Mo4WTaHgY9O32 in P2, monoclinic was studied in PBEsol, where its bulk modulus equals 124 GPa. Pt3Ca2O8 in R-3m, rhombohedral (temperature: 300) was studied in r2SCAN, where its r2SCAN Boltzmann-transport lattice thermal conductivity κl along the best-conducting direction at 300 K equals 32.24 W m-1 K-1, its isotopically pure average lattice thermal conductivity at 300 K (r2SCAN, BTE) equals 27.13 W m-1 K-1, its τ_4ph⁻¹/τ_tot⁻¹ for heat-carrying modes (r2SCAN-BTE, T = 300 K) equals 2.8 %, its cutoff MFP giving half of the total lattice thermal conductivity at 300 K by the BTE with the r2SCAN meta-GGA equals 117.1 nm, its κ_lat along the a axis at 300 K from the phonon Boltzmann equation in r2SCAN equals 32.24 W m-1 K-1 and its lattice thermal conductivity along the b axis at 300 K (BTE, r2SCAN) equals 32.24 W m-1 K-1. Ag2TeS in Cmc2_1, orthorhombic was studied in r²SCAN+rVV10, where its average volume per atom equals 24 A^3/atom. half-Heusler SnCuMg (wavelength: 800, thickness: 10) was studied in PBEsol, from the optical spectrum, where its intraband plasma frequency equals 7.04 eV.